Relaxed structures from a DFT study of interstitial O at the C core of the basal 30° Shockley partial in SiC (P63mc)

They can include metastable forms and reference structures, such as a clean host or a free molecule. Learned potentials proposed many of the starting structures, and made any amorphous part.

The defect in the dipole's cell (C448OSi448, charge -1, net moment 1 μB), relaxed in r2SCAN:
897
Lattice="19.1785 -20.1684 -0.681 18.2296 20.1684 0.7312 0 0 12.3107" pbc="T T T"
C 15.389 -0.334 0.024
C 19.054 -2.834 0.137
Si 15.488 -2.222 0.15
Si 20.817 -2.2 0.118
C 17.268 -17.957 0.2
Si 20.839 -17.335 0.212
C 15.563 -5.376 0.245
C 20.898 -5.354 0.232
Si 19.105 -4.729 0.213
C 13.741 -2.864 0.218
C 24.432 -2.801 0.177
Si 26.208 -2.137 0.192
C 10.111 -0.521 0.211
C 15.552 -15.434 0.286
C 20.889 -15.443 0.262
Si 19.116 -14.81 0.266
C 19.142 -12.914 0.292
C 24.508 -12.936 0.327
Si 15.585 -12.287 0.319
Si 20.928 -12.293 0.296
C 15.593 -10.404 0.315
C 20.933 -10.4 0.303
Si 17.369 -9.772 0.295
Si 22.715 -9.765 0.327
C 12.034 -7.891 0.336
C 17.362 -7.88 0.272
C 22.707 -7.863 0.317
Si 15.582 -7.259 0.282
Si 20.919 -7.245 0.278
Si 13.781 -4.754 0.278
Si 24.473 -4.697 0.273
C 13.806 -12.903 0.358
C 10.257 -10.389 0.416
C 26.289 -10.405 0.393
Si 12.037 -9.771 0.362
Si 10.253 -7.278 0.392
Si 26.285 -7.213 0.395
C 10.249 -5.407 0.387
C 26.281 -5.3 0.358
Si 10.222 -2.363 0.381
Si 28.072 -9.77 0.459
C 28.067 -7.856 0.481
Si 8.469 -4.787 0.496
Si 29.895 -4.699 0.546
C 31.673 -5.351 0.6
C 8.456 -2.919 0.552
C 29.939 -2.801 0.605
C 3.211 -2.848 0.677
Si 4.991 -2.222 0.663
Si 31.753 -2.192 0.693
C 5.049 -0.33 0.784
C 31.879 -0.297 0.841
Si 3.316 0.308 0.799
Si 35.419 0.321 0.848
Si 30.142 0.344 0.911
C 3.427 2.2 0.901
C 30.202 2.243 1.024
Si 7.098 2.74 1.016
Si 33.739 2.846 0.965
C 7.11 4.661 1.034
Si 5.319 5.321 0.988
Si 28.48 2.973 1.139
Si 10.698 5.295 1.147
Si 32.018 5.376 1.067
C 10.691 7.212 1.139
Si 7.115 7.856 1.056
C 8.935 2.111 1.173
C 28.491 4.828 1.158
Si 26.71 5.422 1.235
C 26.709 7.299 1.225
Si 12.473 7.85 1.212
Si 28.488 7.907 1.165
C 12.465 9.753 1.221
Si 24.928 10.403 1.219
C 24.93 12.283 1.212
C 24.999 2.253 1.309
Si 12.531 2.79 1.338
C 12.501 4.686 1.255
C 23.183 4.753 1.315
Si 16.074 5.346 1.322
Si 21.405 5.372 1.336
C 16.052 7.244 1.283
C 21.385 7.264 1.305
Si 17.827 7.874 1.302
Si 23.154 7.898 1.279
C 17.818 9.764 1.292
C 23.15 9.776 1.261
Si 14.249 10.388 1.264
Si 19.596 10.398 1.291
C 14.253 12.29 1.285
C 19.603 12.29 1.3
Si 12.472 12.922 1.252
Si 17.827 12.914 1.311
Si 23.157 12.905 1.268
C 17.851 14.803 1.345
C 23.169 14.781 1.304
Si 16.08 15.438 1.344
Si 21.408 15.429 1.342
Si 25.074 0.353 1.43
C 14.349 2.189 1.401
C 19.706 2.215 1.416
Si 17.915 2.834 1.413
Si 23.224 2.865 1.364
C 17.865 4.724 1.35
C 16.129 17.333 1.407
Si 17.92 17.963 1.428
C 18.048 -0.321 1.548
C 23.344 -0.298 1.516
Si 14.471 0.292 1.539
Si 19.8 0.32 1.517
C 17.996 19.858 1.511
C 12.726 -0.354 1.587
Si 9.179 0.239 1.586
C 19.929 -17.959 1.735
Si 18.167 -17.329 1.748
C 16.389 -2.844 1.697
C 21.732 -2.823 1.68
Si 18.145 -2.21 1.66
Si 23.501 -2.182 1.679
C 18.215 -15.439 1.799
Si 16.447 -14.805 1.825
Si 21.795 -14.816 1.81
C 21.82 -12.916 1.835
Si 18.253 -12.29 1.834
C 18.26 -10.402 1.835
Si 20.039 -9.769 1.837
C 14.7 -7.887 1.83
C 20.03 -7.872 1.819
Si 18.247 -7.252 1.805
C 12.911 -5.398 1.836
C 18.224 -5.365 1.763
C 23.582 -5.335 1.814
Si 16.438 -4.737 1.768
Si 21.783 -4.719 1.765
C 27.207 -2.721 1.813
Si 12.837 -2.241 1.751
C 16.471 -12.912 1.851
Si 12.924 -12.273 1.906
Si 23.61 -12.3 1.86
C 12.928 -10.396 1.895
C 23.612 -10.399 1.873
Si 14.705 -9.772 1.856
Si 25.395 -9.762 1.921
C 9.364 -7.891 1.944
C 25.388 -7.849 1.923
Si 12.921 -7.272 1.863
Si 23.598 -7.232 1.86
Si 11.134 -4.79 1.914
Si 27.191 -4.655 1.903
C 11.114 -2.927 1.897
Si 9.366 -9.767 1.963
Si 7.588 -7.272 2.015
Si 28.966 -7.225 2.038
C 7.591 -5.403 2.043
C 28.975 -5.318 2.053
Si 5.831 -4.752 2.108
Si 7.613 -2.237 2.144
Si 29.051 -2.159 2.144
Si 32.581 -4.723 2.164
C 5.846 -2.865 2.179
C 32.63 -2.825 2.232
Si 2.345 -2.209 2.231
Si 34.43 -2.201 2.273
C 2.41 -0.314 2.32
Si 0.663 0.318 2.333
Si 5.962 0.294 2.333
Si 27.635 0.551 2.345
C 7.651 -0.368 2.375
C 34.517 -0.306 2.375
Si 32.761 0.33 2.407
C 29.273 -0.293 2.455
C 6.114 2.179 2.498
C 32.844 2.22 2.499
Si 4.345 2.822 2.46
C 4.394 4.715 2.509
Si 31.092 2.862 2.566
C 31.125 4.751 2.612
Si 8.009 5.312 2.593
C 8.009 7.225 2.603
C 27.62 2.37 2.702
Si 9.825 2.796 2.717
C 9.809 4.69 2.683
Si 29.37 5.42 2.689
C 29.377 7.297 2.696
Si 9.795 7.85 2.67
C 9.788 9.757 2.689
Si 25.852 2.919 2.819
C 25.828 4.792 2.792
Si 13.394 5.329 2.803
Si 24.055 5.398 2.838
C 13.375 7.233 2.766
C 18.721 7.254 2.847
C 24.044 7.282 2.815
Si 15.154 7.864 2.811
Si 20.493 7.883 2.842
Si 25.818 7.907 2.77
C 15.144 9.759 2.809
C 20.486 9.769 2.827
C 25.816 9.78 2.751
Si 11.571 10.392 2.751
Si 16.926 10.393 2.829
Si 22.262 10.402 2.806
C 11.57 12.301 2.776
C 16.931 12.29 2.845
C 22.266 12.287 2.81
Si 15.153 12.915 2.834
Si 20.495 12.914 2.84
C 11.653 2.184 2.889
C 22.357 2.23 2.921
Si 15.237 2.821 2.936
Si 20.577 2.847 2.941
C 15.191 4.713 2.862
C 20.528 4.735 2.885
Si 18.744 5.359 2.882
C 15.177 14.807 2.867
C 20.514 14.799 2.876
Si 18.748 15.435 2.894
C 26.054 -0.247 2.984
Si 22.446 0.335 3.034
C 17.039 2.206 2.962
C 18.79 17.329 2.957
C 15.391 -0.33 3.099
C 20.7 -0.312 3.074
Si 11.828 0.287 3.123
Si 17.14 0.31 3.068
C 19.052 -2.835 3.214
Si 15.485 -2.218 3.225
Si 20.814 -2.2 3.196
C 10.142 -0.381 3.162
C 17.268 -17.956 3.277
Si 20.834 -17.333 3.289
C 20.886 -15.441 3.338
Si 19.114 -14.809 3.343
C 17.362 -7.879 3.35
C 15.563 -5.374 3.322
C 20.897 -5.354 3.31
Si 19.104 -4.729 3.29
C 13.741 -2.86 3.289
C 24.449 -2.788 3.253
Si 26.236 -2.118 3.276
C 15.552 -15.434 3.363
C 13.806 -12.903 3.435
C 19.141 -12.913 3.369
C 24.501 -12.924 3.405
Si 15.585 -12.287 3.397
Si 20.927 -12.291 3.373
C 15.593 -10.403 3.392
C 20.933 -10.399 3.38
Si 12.037 -9.77 3.44
Si 17.369 -9.771 3.373
Si 22.715 -9.766 3.404
C 12.033 -7.891 3.414
C 22.706 -7.864 3.394
Si 15.581 -7.258 3.359
Si 20.919 -7.245 3.356
C 26.283 -5.299 3.434
Si 13.78 -4.749 3.353
Si 24.479 -4.69 3.35
Si 10.216 -2.247 3.422
C 10.257 -10.388 3.493
C 26.289 -10.402 3.471
Si 28.072 -9.768 3.537
Si 10.253 -7.278 3.471
Si 26.285 -7.212 3.471
C 10.248 -5.412 3.465
C 28.067 -7.854 3.559
Si 8.482 -4.772 3.572
Si 29.893 -4.7 3.628
C 8.477 -2.902 3.635
C 31.672 -5.35 3.679
C 29.935 -2.803 3.695
Si 4.99 -2.216 3.743
C 3.211 -2.846 3.755
Si 31.748 -2.187 3.778
C 5.047 -0.325 3.851
C 31.859 -0.293 3.937
Si 3.312 0.312 3.873
Si 35.421 0.321 3.926
Si 8.64 0.254 4.011
Si 30.102 0.352 4.006
C 3.42 2.204 3.975
Si 33.739 2.846 4.042
C 30.205 2.241 4.109
Si 7.045 2.796 4.071
C 7.087 4.695 4.106
Si 5.304 5.339 4.064
Si 32.019 5.376 4.144
Si 7.113 7.86 4.134
C 8.836 2.152 4.166
Si 28.475 2.929 4.225
C 28.486 4.804 4.24
Si 10.709 5.32 4.238
C 10.696 7.229 4.224
Si 28.487 7.91 4.242
C 12.509 4.703 4.342
Si 26.713 5.417 4.313
C 26.71 7.296 4.302
Si 12.477 7.857 4.293
C 12.468 9.758 4.3
C 23.15 9.775 4.339
Si 14.25 10.391 4.342
Si 24.927 10.402 4.298
C 24.928 12.281 4.292
Si 12.473 12.923 4.33
Si 23.158 12.91 4.344
C 24.999 2.262 4.384
Si 12.547 2.806 4.427
Si 23.224 2.866 4.439
C 17.866 4.725 4.429
C 23.182 4.754 4.392
Si 16.075 5.347 4.401
Si 21.404 5.373 4.412
C 16.052 7.245 4.361
C 21.384 7.264 4.382
Si 17.827 7.875 4.38
Si 23.154 7.897 4.356
C 17.818 9.764 4.37
Si 19.597 10.398 4.369
C 14.254 12.292 4.363
C 19.602 12.291 4.379
Si 17.828 12.914 4.389
C 17.851 14.803 4.423
C 23.171 14.79 4.379
Si 16.081 15.438 4.422
Si 21.408 15.432 4.42
Si 25.112 0.37 4.491
C 14.361 2.196 4.484
C 19.707 2.215 4.495
Si 17.917 2.835 4.491
C 16.13 17.333 4.485
Si 17.92 17.963 4.506
C 18.051 -0.321 4.624
C 23.362 -0.289 4.577
Si 14.484 0.298 4.623
Si 19.8 0.32 4.595
C 17.997 19.859 4.591
Si 18.145 -2.209 4.737
C 12.754 -0.346 4.672
C 19.929 -17.959 4.814
Si 18.167 -17.33 4.826
C 18.225 -5.365 4.84
Si 16.439 -4.737 4.844
Si 21.784 -4.717 4.841
C 16.39 -2.844 4.772
C 21.734 -2.82 4.755
Si 12.839 -2.231 4.822
Si 23.505 -2.174 4.752
C 18.215 -15.439 4.877
Si 16.447 -14.805 4.903
Si 21.791 -14.813 4.888
C 16.471 -12.912 4.929
C 21.817 -12.914 4.913
Si 18.252 -12.29 4.911
Si 23.607 -12.295 4.939
C 18.26 -10.402 4.912
Si 14.704 -9.771 4.934
Si 20.039 -9.769 4.914
C 14.699 -7.885 4.908
C 20.031 -7.873 4.896
Si 12.919 -7.267 4.939
Si 18.247 -7.252 4.883
Si 23.598 -7.231 4.936
C 12.908 -5.392 4.91
C 23.583 -5.335 4.888
C 11.109 -2.889 4.945
C 27.198 -2.731 4.894
Si 12.925 -12.272 4.983
C 12.929 -10.396 4.972
C 23.611 -10.396 4.952
Si 9.365 -9.768 5.041
Si 25.395 -9.761 4.999
C 9.363 -7.893 5.021
C 25.389 -7.847 5.001
Si 11.131 -4.762 4.974
Si 27.189 -4.658 4.981
Si 7.589 -7.27 5.09
Si 28.965 -7.226 5.116
C 7.594 -5.399 5.116
C 28.973 -5.321 5.132
Si 5.834 -4.749 5.185
Si 32.583 -4.724 5.241
Si 7.627 -2.242 5.219
Si 29.022 -2.148 5.223
C 5.852 -2.863 5.255
C 32.635 -2.828 5.308
Si 2.349 -2.208 5.31
Si 34.433 -2.201 5.35
C 7.644 -0.363 5.412
C 2.421 -0.313 5.402
Si 0.668 0.318 5.414
Si 5.943 0.297 5.41
C 29.162 -0.262 5.516
C 34.525 -0.306 5.451
Si 32.773 0.331 5.476
Si 4.335 2.827 5.536
C 6.101 2.187 5.565
C 32.848 2.221 5.577
Si 31.097 2.864 5.64
C 4.388 4.72 5.586
Si 9.798 2.737 5.742
C 9.801 4.663 5.738
C 31.127 4.752 5.688
Si 8.007 5.311 5.666
C 8.01 7.226 5.68
Si 9.795 7.854 5.75
C 27.591 2.373 5.775
Si 29.372 5.423 5.758
C 13.377 7.233 5.849
C 29.378 7.298 5.77
Si 25.818 7.906 5.847
C 9.788 9.76 5.768
C 25.816 9.779 5.828
Si 11.571 10.393 5.83
C 11.639 2.166 5.947
Si 25.838 2.929 5.894
C 15.194 4.714 5.944
C 25.822 4.798 5.871
Si 13.397 5.329 5.887
Si 24.051 5.401 5.916
C 18.722 7.254 5.925
C 24.043 7.284 5.893
Si 15.155 7.865 5.891
Si 20.494 7.884 5.92
C 15.145 9.759 5.887
C 20.486 9.769 5.905
Si 16.926 10.393 5.907
Si 22.263 10.403 5.883
C 11.57 12.301 5.854
C 16.931 12.29 5.922
C 22.267 12.29 5.887
Si 15.153 12.915 5.912
Si 20.495 12.915 5.918
C 15.178 14.807 5.945
C 25.948 -0.284 6.04
C 17.043 2.206 6.042
C 22.361 2.23 5.999
Si 15.242 2.822 6.016
Si 20.579 2.846 6.019
C 20.529 4.735 5.963
Si 18.745 5.359 5.961
C 20.515 14.801 5.954
Si 18.749 15.436 5.972
C 18.792 17.33 6.035
Si 17.15 0.31 6.146
Si 22.457 0.335 6.103
Si 27.59 0.554 6.139
C 15.409 -0.332 6.175
C 20.708 -0.311 6.15
Si 11.795 0.261 6.183
C 19.053 -2.834 6.291
C 24.432 -2.8 6.332
Si 15.491 -2.22 6.299
Si 20.817 -2.2 6.273
Si 26.208 -2.137 6.347
C 17.269 -17.957 6.357
Si 20.836 -17.334 6.368
C 15.552 -15.434 6.442
C 20.887 -15.442 6.417
Si 19.115 -14.81 6.421
C 19.141 -12.914 6.447
C 17.363 -7.88 6.427
Si 15.583 -7.26 6.436
Si 20.919 -7.245 6.433
C 15.566 -5.377 6.399
C 20.897 -5.354 6.387
Si 13.784 -4.754 6.425
Si 19.105 -4.729 6.367
Si 24.473 -4.697 6.429
C 13.748 -2.868 6.359
C 10.217 -0.466 6.418
C 13.806 -12.903 6.513
C 24.501 -12.925 6.482
Si 15.585 -12.287 6.474
Si 20.926 -12.291 6.452
C 15.593 -10.404 6.469
C 20.933 -10.399 6.458
C 26.288 -10.403 6.549
Si 12.037 -9.771 6.517
Si 17.37 -9.772 6.451
Si 22.715 -9.764 6.483
C 12.035 -7.891 6.49
C 22.707 -7.862 6.472
Si 10.256 -7.275 6.543
C 10.255 -5.407 6.534
C 26.28 -5.299 6.513
Si 10.239 -2.247 6.512
C 10.258 -10.389 6.571
Si 28.071 -9.768 6.616
C 28.067 -7.855 6.638
Si 26.285 -7.212 6.551
Si 8.486 -4.773 6.644
Si 29.895 -4.699 6.701
C 8.488 -2.91 6.705
C 31.672 -5.351 6.756
C 3.218 -2.845 6.833
C 29.939 -2.801 6.76
Si 5 -2.219 6.821
Si 31.753 -2.192 6.849
C 5.071 -0.327 6.945
Si 8.68 0.247 6.896
C 31.878 -0.297 6.996
Si 3.326 0.311 6.96
Si 35.42 0.321 7.005
Si 30.142 0.344 7.066
C 3.423 2.203 7.055
Si 7.046 2.791 7.133
Si 33.74 2.845 7.121
Si 5.303 5.338 7.14
C 8.829 2.139 7.201
C 30.202 2.243 7.18
C 7.085 4.692 7.18
Si 32.018 5.375 7.222
Si 7.113 7.859 7.211
Si 28.48 2.973 7.294
C 28.491 4.828 7.313
Si 10.702 5.299 7.302
C 10.693 7.216 7.298
Si 28.488 7.907 7.32
C 12.502 4.681 7.42
Si 26.71 5.422 7.39
C 16.053 7.245 7.44
C 26.709 7.298 7.38
Si 12.474 7.853 7.371
Si 23.155 7.897 7.434
C 12.466 9.755 7.378
C 17.818 9.764 7.448
C 23.15 9.776 7.416
Si 14.249 10.389 7.42
Si 19.596 10.398 7.446
Si 24.927 10.403 7.375
C 14.253 12.291 7.441
C 24.929 12.283 7.369
Si 12.472 12.922 7.408
Si 23.159 12.911 7.421
C 24.999 2.253 7.465
Si 12.529 2.775 7.488
Si 23.224 2.865 7.519
C 17.867 4.725 7.507
C 23.183 4.753 7.471
Si 16.077 5.347 7.48
Si 21.404 5.372 7.491
C 21.385 7.264 7.46
Si 17.828 7.875 7.458
C 19.602 12.291 7.456
Si 17.827 12.914 7.466
C 17.85 14.804 7.501
C 23.174 14.792 7.456
Si 16.08 15.438 7.5
Si 21.411 15.432 7.497
Si 25.073 0.353 7.585
C 14.357 2.189 7.56
C 19.709 2.215 7.573
Si 17.919 2.835 7.57
C 16.129 17.333 7.563
Si 17.92 17.964 7.584
C 12.804 -0.368 7.732
C 18.054 -0.321 7.705
C 23.343 -0.297 7.671
Si 14.512 0.292 7.696
Si 19.803 0.319 7.673
C 17.999 19.859 7.671
C 21.731 -2.823 7.836
Si 18.146 -2.21 7.815
Si 23.5 -2.182 7.835
C 19.934 -17.96 7.894
Si 18.17 -17.33 7.905
C 18.225 -5.365 7.918
Si 16.439 -4.738 7.921
Si 21.782 -4.719 7.92
C 16.391 -2.845 7.851
Si 12.86 -2.25 7.893
C 18.216 -15.44 7.955
Si 16.448 -14.805 7.98
Si 21.794 -14.817 7.966
C 16.471 -12.912 8.006
C 21.819 -12.917 7.99
Si 18.253 -12.291 7.99
Si 23.607 -12.296 8.017
C 12.929 -10.397 8.049
C 18.26 -10.403 7.991
C 23.61 -10.397 8.03
Si 14.706 -9.774 8.011
Si 20.04 -9.769 7.993
C 14.703 -7.889 7.985
C 20.031 -7.873 7.974
Si 12.924 -7.274 8.016
Si 18.247 -7.253 7.96
Si 23.598 -7.232 8.016
C 12.918 -5.402 7.987
C 23.582 -5.335 7.97
C 11.132 -2.932 8.031
C 27.207 -2.721 7.968
Si 12.924 -12.273 8.061
Si 9.366 -9.768 8.117
Si 25.395 -9.762 8.077
C 9.366 -7.891 8.096
C 25.388 -7.849 8.079
Si 11.143 -4.79 8.051
Si 27.191 -4.655 8.059
Si 7.591 -7.271 8.166
Si 28.966 -7.225 8.194
C 7.599 -5.4 8.191
C 28.975 -5.318 8.209
Si 5.839 -4.75 8.262
Si 32.581 -4.723 8.319
C 5.868 -2.86 8.335
Si 7.651 -2.247 8.272
Si 29.051 -2.159 8.3
C 32.63 -2.825 8.387
Si 2.35 -2.208 8.386
Si 34.43 -2.201 8.429
C 7.764 -0.363 8.41
C 2.427 -0.314 8.481
C 34.517 -0.306 8.53
Si 0.673 0.317 8.492
Si 6.005 0.284 8.499
Si 27.634 0.55 8.5
C 29.273 -0.293 8.61
Si 32.761 0.33 8.562
C 6.115 2.178 8.64
Si 4.344 2.819 8.614
C 32.844 2.22 8.655
Si 31.092 2.862 8.721
C 4.393 4.714 8.664
Si 8.001 5.304 8.742
Si 9.775 2.732 8.787
C 9.798 4.649 8.808
C 31.125 4.751 8.767
Si 29.37 5.42 8.844
C 8.009 7.22 8.757
Si 9.794 7.844 8.826
C 9.788 9.754 8.845
C 27.62 2.369 8.857
C 25.828 4.792 8.947
C 13.375 7.227 8.924
C 29.377 7.297 8.851
Si 25.819 7.906 8.925
C 25.817 9.779 8.905
Si 11.569 10.391 8.907
C 11.569 12.3 8.932
C 11.603 2.096 9.021
Si 25.852 2.919 8.974
C 15.192 4.711 9.02
C 20.529 4.735 9.041
Si 13.392 5.321 8.959
Si 18.746 5.359 9.039
Si 24.055 5.398 8.994
C 18.722 7.254 9.003
C 24.044 7.282 8.97
Si 15.153 7.863 8.968
Si 20.494 7.884 8.997
C 15.144 9.757 8.964
C 20.486 9.769 8.983
Si 16.925 10.392 8.985
Si 22.262 10.402 8.96
C 16.931 12.29 9
C 22.266 12.288 8.962
Si 15.152 12.914 8.99
Si 20.495 12.914 8.995
C 15.177 14.807 9.023
C 20.515 14.8 9.029
Si 18.749 15.436 9.049
C 26.054 -0.247 9.14
C 17.041 2.205 9.119
C 22.358 2.23 9.077
Si 15.239 2.819 9.091
Si 20.578 2.847 9.098
C 18.793 17.329 9.111
C 20.701 -0.312 9.232
Si 11.874 0.211 9.205
Si 17.151 0.309 9.229
Si 22.446 0.335 9.19
O 10.441 -0.645 9.329
C 15.41 -0.334 9.263
C 17.269 -17.957 9.433
Si 20.845 -17.337 9.448
Si 19.104 -4.729 9.446
C 13.749 -2.869 9.446
C 19.051 -2.835 9.37
C 24.448 -2.788 9.409
Si 15.494 -2.222 9.382
Si 20.814 -2.2 9.352
Si 26.236 -2.118 9.431
C 15.553 -15.434 9.519
C 20.891 -15.445 9.496
Si 19.117 -14.812 9.5
C 19.142 -12.915 9.525
Si 20.928 -12.293 9.53
C 15.593 -10.404 9.548
C 20.933 -10.401 9.536
Si 17.37 -9.772 9.529
C 17.364 -7.88 9.505
Si 15.584 -7.261 9.514
Si 20.918 -7.246 9.512
C 15.566 -5.378 9.478
C 20.897 -5.355 9.466
Si 13.785 -4.757 9.506
Si 24.479 -4.691 9.506
C 13.807 -12.903 9.59
C 24.5 -12.926 9.559
Si 15.586 -12.288 9.552
C 10.257 -10.388 9.648
C 26.289 -10.406 9.627
Si 12.038 -9.772 9.595
Si 22.715 -9.766 9.561
C 12.037 -7.893 9.568
C 22.706 -7.864 9.55
Si 10.257 -7.283 9.623
Si 26.285 -7.213 9.627
C 10.259 -5.417 9.615
C 26.283 -5.3 9.589
Si 10.282 -2.328 9.577
Si 28.071 -9.771 9.692
C 28.067 -7.856 9.714
Si 8.495 -4.781 9.713
C 31.672 -5.351 9.834
Si 29.893 -4.7 9.784
C 8.518 -2.899 9.766
C 3.215 -2.847 9.906
C 29.935 -2.803 9.85
Si 4.999 -2.223 9.897
Si 31.747 -2.187 9.934
C 5.093 -0.333 10.024
Si 3.341 0.306 10.035
Si 8.572 0.3 9.966
C 31.858 -0.293 10.092
Si 35.422 0.321 10.08
C 3.437 2.198 10.137
Si 30.101 0.352 10.161
Si 7.04 2.794 10.212
Si 33.74 2.846 10.197
Si 5.304 5.338 10.219
C 8.814 2.158 10.26
C 30.204 2.241 10.264
C 7.082 4.693 10.261
Si 32.019 5.376 10.299
Si 7.113 7.853 10.29
Si 28.474 2.929 10.381
C 28.486 4.804 10.395
Si 10.693 5.278 10.382
C 10.689 7.202 10.376
Si 12.471 7.847 10.447
Si 28.487 7.91 10.397
C 24.929 12.281 10.444
C 24.999 2.262 10.539
C 12.496 4.669 10.485
C 23.183 4.754 10.548
Si 26.713 5.417 10.468
C 16.053 7.243 10.517
C 21.385 7.264 10.538
C 26.71 7.296 10.458
Si 17.828 7.874 10.535
Si 23.154 7.897 10.511
C 12.464 9.751 10.454
C 17.818 9.763 10.525
C 23.15 9.776 10.493
Si 14.247 10.387 10.497
Si 19.596 10.398 10.524
Si 24.928 10.402 10.452
C 14.252 12.289 10.518
C 19.602 12.29 10.533
Si 12.472 12.922 10.485
Si 17.827 12.914 10.544
Si 23.157 12.906 10.495
C 23.17 14.783 10.526
Si 25.112 0.37 10.646
C 14.348 2.185 10.632
Si 12.521 2.766 10.563
Si 17.917 2.834 10.648
Si 23.225 2.866 10.594
C 17.866 4.724 10.585
Si 16.076 5.346 10.556
Si 21.405 5.373 10.568
C 17.851 14.803 10.578
Si 16.081 15.437 10.577
Si 21.409 15.43 10.573
C 16.13 17.333 10.64
C 23.363 -0.289 10.733
C 19.707 2.215 10.651
Si 17.921 17.963 10.66
C 17.999 19.858 10.744
C 12.741 -0.366 10.809
C 18.053 -0.322 10.787
Si 14.485 0.291 10.772
Si 19.801 0.319 10.754
C 16.39 -2.846 10.933
C 21.734 -2.821 10.911
Si 18.146 -2.21 10.895
Si 23.505 -2.174 10.907
C 19.933 -17.961 10.97
Si 18.169 -17.331 10.982
C 18.216 -15.44 11.032
Si 21.799 -14.82 11.046
Si 18.247 -7.253 11.038
C 18.225 -5.365 10.996
C 23.583 -5.336 11.044
Si 16.439 -4.738 11.001
Si 21.784 -4.717 10.997
C 27.198 -2.731 11.049
Si 12.854 -2.253 10.982
Si 16.447 -14.806 11.058
C 16.471 -12.913 11.084
C 21.821 -12.919 11.069
Si 12.925 -12.273 11.139
Si 18.253 -12.291 11.067
Si 23.61 -12.3 11.096
C 12.929 -10.396 11.128
C 18.26 -10.403 11.068
C 23.611 -10.4 11.109
Si 14.705 -9.773 11.089
Si 20.039 -9.77 11.07
C 14.701 -7.887 11.063
C 20.031 -7.873 11.052
Si 12.922 -7.273 11.095
Si 23.598 -7.232 11.092
C 12.913 -5.397 11.068
Si 11.137 -4.791 11.134
Si 27.189 -4.659 11.137
C 11.118 -2.915 11.119
Si 9.366 -9.768 11.196
Si 25.395 -9.763 11.154
C 9.365 -7.892 11.176
C 25.389 -7.849 11.156
Si 7.59 -7.272 11.242
Si 28.965 -7.227 11.271
C 7.594 -5.398 11.263
C 28.973 -5.322 11.287
Si 5.82 -4.771 11.338
Si 7.595 -2.317 11.334
Si 32.583 -4.724 11.396
C 5.827 -2.903 11.408
Si 29.022 -2.148 11.379
C 32.635 -2.828 11.463
Si 2.349 -2.21 11.463
Si 34.433 -2.202 11.505
C 7.631 -0.484 11.451
C 9.1 -0.294 11.516
C 2.423 -0.316 11.551
C 34.525 -0.307 11.604
Si 0.67 0.316 11.565
Si 6.003 0.28 11.605
Si 32.773 0.331 11.631
C 29.162 -0.262 11.671
C 6.148 2.17 11.738
C 32.848 2.221 11.731
Si 4.361 2.813 11.702
C 4.4 4.708 11.744
Si 31.096 2.864 11.795
C 31.127 4.752 11.844
Si 8.006 5.293 11.824
C 8.01 7.214 11.837
C 27.591 2.373 11.93
Si 9.793 2.682 11.914
C 9.792 4.623 11.898
Si 29.372 5.423 11.914
C 29.377 7.298 11.925
Si 9.793 7.844 11.902
C 9.787 9.753 11.921
Si 25.838 2.93 12.049
C 25.822 4.798 12.027
Si 13.39 5.318 12.032
C 13.374 7.225 11.997
C 24.043 7.284 12.048
Si 15.152 7.862 12.044
Si 25.818 7.906 12.002
C 15.143 9.756 12.041
C 25.817 9.779 11.983
Si 11.569 10.39 11.984
Si 22.262 10.402 12.038
C 11.569 12.299 12.009
C 22.267 12.288 12.041
C 11.63 2.131 12.1
C 15.189 4.709 12.095
C 20.529 4.735 12.119
Si 18.746 5.359 12.116
Si 24.051 5.401 12.071
C 18.722 7.254 12.08
Si 20.494 7.884 12.075
C 20.486 9.769 12.06
Si 16.925 10.392 12.062
C 16.931 12.289 12.077
Si 15.153 12.913 12.067
Si 20.496 12.914 12.072
C 15.178 14.806 12.1
C 20.516 14.8 12.107
Si 18.749 15.435 12.127
C 25.948 -0.284 12.196
C 17.036 2.205 12.195
C 22.362 2.23 12.155
Si 15.233 2.817 12.167
Si 20.579 2.846 12.175
C 18.792 17.329 12.189
C 20.709 -0.312 12.307
Si 11.807 0.24 12.317
Si 17.14 0.309 12.303
Si 22.457 0.335 12.26
Si 27.59 0.554 12.294
